Calculated properties

Ti2Pt3 in No. 63, ε = +2.4% along [001], all other strain components zero | DFT (PBEsol) | density of states within about 0.2 eV of the Fermi level 0.636 states/eV per atom | energy relative to the unstrained cell 8.274 meV/atom | uniaxial stress, positive in tension 7.429 GPa
Zr3IrCu2Al3 in P-62m, at 12 GPa | DFT (PBEsol) | density of states within about 0.2 eV of the Fermi level 0.780 states/eV per atom